Calculated properties

formula; system; functional; remark; relative enthalpy at 298 K (vs. separated reactants) [kJ/mol]
the reactant complex of the gas-phase oxidative addition Rh(Me-amd)(CO) + HF → RhH(Me-amd)F(CO); "singlet; Me-amd: N,N'-dimethylacetamidinate"; PBE0-D3(BJ)//ωB97X-D3(BJ); not checked against measurements; -41.4
product complex of the gas-phase ligand exchange Cu(dmap)2 + SiH2I2 → Cu(dmap)I + SiH2IOCH(CH2N(CH3)2)(CH3); "doublet; dmap: 1-dimethylamino-2-propoxide"; PBE0-D3(BJ)//ωB97X-D3(BJ); not checked against measurements; -153.6
the reactant complex of the gas-phase ligand exchange TaH2F3 + AlH3 → TaH3F2 + AlH2F; singlet; PBE0-D3(BJ)//ωB97X-D3(BJ); not checked against measurements; -141.1
NiCl₂···HBr precursor complex on the gas-phase oxidative-addition pathway to NiHBrCl₂; triplet spin state; PBE0-D3(BJ)//ωB97X-D3(BJ); not checked against measurements; -40.3
post-reaction adduct of the vapor-phase protonolysis Ta(N(CH₃)₂)5 + HI → Ta(N(CH₃)₂)4I + HN(CH₃)₂; total electron spin 0; PW6B95-D3(BJ)//ωB97X-D3(BJ); not checked against measurements; -155.0
the product complex of the gas-phase protolysis Rh(hfac)(CO)2 + H2O2 → Rh(OOH)(CO)2 + Hhfac; "singlet; Hhfac: hexafluoroacetylacetone (enol), hfac: hexafluoroacetylacetonate"; PW6B95-D3(BJ)//ωB97X-D3(BJ); not checked against measurements; 59.8
an intermediate of the gas-phase ligand exchange Ir(CH2CHCHCH2)Cp + AlCl3 → Ir(CH2CHCHCH2)Cl + AlCpCl2; singlet, with both the old and the new bonds; PW6B95-D3(BJ)//ωB97X-D3(BJ); not checked against measurements; -2.9
pre-reactive complex in the gas-phase reaction of TaI₅ with (CH₃)₂NNH₂ forming Ta(CH₃N(CH₃)NH)I4 and HI; total electron spin 0; r2SCAN-D4//ωB97X-D3(BJ); not checked against measurements; -93.6